Computed values

With transition-state theory on rev-vdW-DF2//r2SCAN+rVV10, we obtain for the reaction MoO2Cl2 → MoO2Cl* + Cl* at a full inhibitor layer of 3-hexyne (bound by hexyne → C6H9* + ½ H2; 3.4 per nm²) on bare W(110) slab (1.48 nm² slab cell, gas phase at 10 Pa) (remark: not checked against measurements; from a constrained structure, not a true saddle; the product can fall back, so it assumes a further step that takes 1 s; the top may be a constrained point on the way into the layer; with estimated vibrations) a log10(r_net / s⁻¹) per site at 250 °C, competing reactions neglected of -3.1, a log10(r_net / s⁻¹) per site at 400 °C, competing reactions neglected of -4.1 and a log10(r_net / s⁻¹) per site at 550 °C, competing reactions neglected of -5.9. With r2SCAN+rVV10 on r2SCAN geometries, we obtain for a single added Cu atom in borophosphosilicate glass of composition B:P:Si = 3:2:14 (charge state +1, EF at midgap, averaged over the lowest-energy site of each cell) (remark: not checked against measurements; the glass is a bond-switching model) a dissolution energy relative to bulk Cu of 1.14 eV and a solution energy relative to a free copper atom of -3.00 eV. With r2SCAN with HSE06 band edges, we obtain for P_O in argutite (germanium dioxide) (remark: a further charge may be stable; this method missed its lab check) a q_max (stable charge states) of 5 e and a minimum stable charge state of -1 e. With rev-vdW-DF2, we obtain for the band of the antisymmetric As-H stretch of AsH2 bonded to Ge (one mode per cell) at the reacting site after the step AsH3(g) + H* → AsH2* + H2(g) (at a surface Ge atom) on H-covered Ge(111) (1.2 nm² cell) (remark: the product may have lower forms) a ⟨d⟩ of the stretching bonds of 1.538 Å. With r²SCAN, we obtain for H-substituted SnO2 (P42/mnm, 1.04% of the O sublattice, dopant concentration 5.7×10²⁰ cm⁻³) (regularly spaced neutral dopants, constrained to the pristine r2SCAN cell) (remark: not checked against measurements) a direction-averaged linear strain of the lattice at zero stress of 0.135 %, a (c − c₀)/c₀ expected on cell optimisation of 0.183 %, a lattice strain ε⊥c for an unconstrained cell of 0.110 %, a linear lattice dilation per unit dopant density of 2.34 Å³ and a calculated lattice-strain component of ΔEg upon doping of -0.049 eV. Calculations on host In-O bond close to the interface of an amorphous Al2O3 film on amorphous InGaZnO4 (3.3 Å into the amorphous InGaZnO4 from interface 2, total charge 0, reaction: In-O + HF → In-F + H-O) with r2SCAN+rVV10 (remark: one path at one site in one model; the start was held apart, and is no minimum; the start is hardly a minimum; the path dips below its start; not checked against measurements) yield an initial-state energy relative to the isolated neutral site and gas-phase HF of -0.32 eV. Calculations on an O atom (bonded to 1 In and 2 Ga; to 2 In and 2 Ga without the defect; 3.87 Å from the defect) at interstitial H (charge -1; as a hydroxyl; nearest metals Ga at 2.4 Å, Ga at 2.4 Å, In at 2.6 Å, In at 2.7 Å and In at 2.9 Å) in a-InGaZnO4 (cooling rate 3 K/ps) with HSE06 on r2SCAN geometries (remark: such values missed their lab check; a learned potential made the glass; metals trap two of the electrons, and in HSE06 such forms are almost never as stable as charge +1) yield a ¹⁷O NMR quadrupolar coupling parameter C_Q of -4.71 MHz. Calculations on Ti* on Al-terminated Al3Ti(110) (* = surface-bound atom) with r2SCAN+rVV10//rev-vdW-DF2 (remark: the same calculation in rev-vdW-DF2 missed its lab check) yield a ΔE_form vs. Ti(s) of 0.58 eV. With HSE06 ΔSCF on r2SCAN+rVV10 geometries, we obtain for a surface O atom (bonded to 2 Al, and to Ir of the adsorbate; accepting an H bond from O; 0.1 Å below the adsorbate-free surface's top heavy atom) beside the adsorbed product of the step O-H* + Ir(acac)3 → O-Ir(acac)2* + Hacac on α-Al2O3 (0001) (hydroxylated, bridging OH: 15.3 nm⁻²) (adsorbed at an areal density of 0.73/nm²) (remark: its lab check passed, but had no case like this; the product may have lower forms) an O 1s core-electron binding energy (CEBE) from the adsorbate-free substrate's vacuum level on a scale anchored to one measured line of 533.39 eV and an O 1s binding energy shift relative to the substrate peak of -0.77 eV. Calculations on K2Hg7 in P-3m1, trigonal (r2SCAN-optimized geometry) with r2SCAN + Boltzmann transport with a constant relaxation time (remark: this method missed its lab check on Hall coefficients for a constant mean free path) yield a weak-field ordinary Hall coefficient at 295 K with the magnetic field along the a axis of -1.84 ×10⁻¹⁰ m³/C, a RH (ordinary, B → 0, B ∥ c, T = 295 K, negative if electron-like) of 3.74 ×10⁻¹⁰ m³/C and an ordinary Hall coefficient R0 in the weak-field limit at 295 K, averaged over directions (negative for electron-like carriers) of 0.015 ×10⁻¹⁰ m³/C. With HSE06 ΔSCF on r2SCAN+rVV10 geometries, we obtain for an In atom (bonded to 6 N) of gaseous tris(N,N'-diisopropylformamidinato)indium (In(iPr-fmd)3) (free molecule) (remark: its lab check passed, but lacked some of these elements; its calibration, in a metal, may not carry over) an In 3d5/2 binding energy (referenced to the vacuum level, calibrated to one measured line) of 449.24 eV. With r²SCAN, we obtain for an H atom (of a hydroxyl; nearest O at 1.008 and 1.52 Å; its O has Ga at 1.85 Å (which has 4 O), Ga at 1.94 Å (5 O)) at interstitial H (charge +1; as a hydroxyl; nearest metals Ga at 2.2 Å, Ga at 2.3 Å, Ga at 2.6 Å, Ga at 2.9 Å and Ga at 2.9 Å) in am-Ga2O3 (remark: such values missed their lab check, which had only other elements; a learned potential made the glass; includes a lasting rearrangement of the glass) an electric quadrupole coupling constant C_Q of the ²H nucleus of 0.172 MHz and a quadrupolar asymmetry parameter ηQ of 0.10. Calculations on the reaction BH3(g) → BH2* + H* (dissociative adsorption; BH2 goes to the Ge atom and H to the Ga atom) at the two atoms of one dimer (bare Ge and bare Ga) on clean Ge(001)-2×1 (2.56 nm² cell) with r2SCAN+rVV10 (remark: not checked against measurements) yield an adsorption energy before reaction, E(adsorbed) − E(separated) of -1.49 eV, a reaction energy relative to the separated reactants of -0.93 eV and a reaction energy relative to the separated reactants, product at the best site found of -1.51 eV. With GGA-PBEsol, we obtain for La3Tl5 in Cmcm, orthorhombic (crystal structure from r2SCAN, cell edges b, a, c in order of increasing length) a ρ₀λ product along a (constant mean free path approximation) of 29.5 ×10⁻¹⁶ Ω m², a ρλ along the b axis at constant λ of 34.9 ×10⁻¹⁶ Ω m², a (ρ₀λ)_c, constant mean free path of 26.9 ×10⁻¹⁶ Ω m² and a resistivity-mean free path product ρλ in the constant-λ approximation (from the orientationally averaged conductivity) of 30.1 ×10⁻¹⁶ Ω m². With LC-ωPBE-D3(BJ)/SMD//B3LYP-D4, we obtain for the aqueous cleavage of the Si-O bond of Si(OSi(OH)3)2(OH)-OSi(OH)3 (a cluster model of SiO2) by acid hydrolysis with H3O⁺ (with 3 extra explicit water molecules and 1 M etchant, via an associative route) (remark: this method missed its lab check; probably too high, as the hydronium must stay beside the bond) a Gibbs free energy of activation ΔG‡ at 25 °C for the greatest climb from the reactants or any previously reached minimum of 97.6 kJ/mol and a log10 of the per-bond transition state theory rate in s⁻¹ at 25 °C in 1 M etchant of -4.3. Calculations on V2B3 in Cmcm with PBEsol + Boltzmann transport (remark: the same calculation in r2SCAN missed its lab check) yield an electron-phonon resistivity at 673 K along [100] of 34.1 micro-ohm cm, an electron-phonon resistivity at 673 K along [010] of 41.5 micro-ohm cm, a c-axis phonon-limited resistivity at 673 K of 26.4 micro-ohm cm and an average electrical resistivity over crystal directions at 673 K, phonon scattering only of 32.9 micro-ohm cm. Calculations on the reaction O(surface) + Br2(g) → 2 Br(surface) + 1/2 O2(g) on Br-substituted anatase TiO2(101), with 2.6 O/nm² of the initially bare surface replaced by 2 Br per O (1.16 nm² surface cell) with rev-vdW-DF2//r2SCAN+rVV10 (remark: not checked against measurements) yield a mean ΔE_rxn from zero up to this coverage of 0.59 eV. Calculations on an O atom (of a hydroxyl; neighbours Ga at 1.89 Å (which has 4 O), Zn at 2.10 Å (4 O); H at 0.970 Å; 0.97 Å from the defect) at interstitial H (charge +1; as a hydroxyl; nearest metals Ga at 2.3 Å, Zn at 2.4 Å, Ga at 3.3 Å, Zn at 3.3 Å and Zn at 3.4 Å) in In-Ga-Zn oxide (amorphous, 1:3:2 metal atomic ratio) (1 eV broadening, energies calibrated against the measured ZnO peak) with r2SCAN with half a core hole (remark: such values missed their lab check; a learned potential made the glass) yield an onset energy of the oxygen K-edge NEXAFS spectrum at the 0.25 Mb level of 534.23 eV, an intensity-weighted mean energy of the O K-edge absorption (528–548 eV) of 540.03 eV, an O K-edge XANES peak energy (peak 1 of 2) of 537.1 eV and an absorption peak position E_peak at the O K edge (peak 2 of 2) of 542.1 eV. With HISS, we obtain for O interstitial in amorphous In-Ga-Zn-O (In:Ga:Zn = 1:3:6) (at a site where it rests at charge 0 as a peroxide ion, with O bonded to Ga at 1.95 Å, Zn at 2.00 Å, Zn at 2.23 Å, and O bonded to In at 2.31 Å, In at 2.36 Å) (remark: a learned potential made the glass; not checked against measurements, and a related check on crystals missed; a single hole may be bound too weakly; one site in one model) an Ec − ε(0/-1) of 1.08 eV and an acceptor ionization energy (0/-1) of 2.42 eV. With DD-r2SCAN, we obtain for K_Al in aluminum nitride (AlN) (most stable configuration of each charge state) (remark: not checked against measurements) a defect relaxation volume in charge state -1 at EF = E_VBM of 15.9 Å³, a relaxation volume in charge state -1 with the Fermi level at the conduction band minimum of 8.9 Å³, a biaxial strain coefficient of the formation energy ((001) plane, tensile strain positive) in charge state -1, Fermi energy at the valence-band maximum of -463 meV/%, a strain derivative of the defect formation energy for uniaxial stress along [100] (tensile strain positive), charge state -1, EF at the VBM, minimum over defect orientations of -171 meV/% and a max ∂E_form/∂ε for [100] uniaxial stress, tension positive, maximum taken over orientations, charge state q = -1, εF = VBM of -153 meV/%. With rev-vdW-DF2, we obtain for the (221) surface plane of cobalt disilicide (CoSi2) in Fm-3m, cubic (outer planes as cut: Co/Si2/Co/Si2 at depths of 0.0/0.4/0.9/1.3 Å) (remark: not checked against measurements) a surface energy σ (at mid-range chemical potentials) of 2.21 J/m^2, a surface energy σ (Si-poor limit) of 2.18 J/m^2 and a surface energy σ (Si-rich limit) of 2.24 J/m^2. With r2SCAN+rVV10, we obtain for the etch step (*Si)GeH2F + HF(g) → *SiH + GeH2F2(g) (HF breaking the last Ge-Si back bond) on Si(111) terminated with one H per outermost Si atom (1.15 nm² surface cell) a bond length of the newly formed Si–H bond in the product state of 1.50 Å. Calculations on Cu_6 on clean RuAl(110) (unreacted on the surface) with RPBE (remark: the same calculation in r2SCAN+rVV10 missed its lab check) yield an energy of the heaped or upright form less the flat-lying form of 0.58 eV. Calculations on an O atom (neighbours Zn at 1.90 Å (which has 4 O), Zn at 1.94 Å (4 O), Zn at 2.06 Å (4 O), In at 2.28 Å (4 O); 3.19 Å from the defect) at an O vacancy holding one H (charge 0; as H on metal; the missing O was bonded to 1 In and 2 Zn; nearest metals In at 1.6 Å, Zn at 2.2 Å, Zn at 2.4 Å, Zn at 3.1 Å and Ga at 3.4 Å) in In-Ga-Zn oxide (amorphous, 1:1:2 metal atomic ratio) with HSE06 on r2SCAN geometries (remark: not checked against measurements; a learned potential made the glass; it may ionize in a larger cell; this form is never the stable one in HSE06) yield an A_iso(¹⁷O) of -65.0 MHz, an oxygen-17 principal hyperfine parameter A of smallest magnitude of -48.7 MHz, a ¹⁷O hyperfine principal value (intermediate in magnitude) of -48.9 MHz and a largest-magnitude ¹⁷O A-tensor principal component of -97.3 MHz.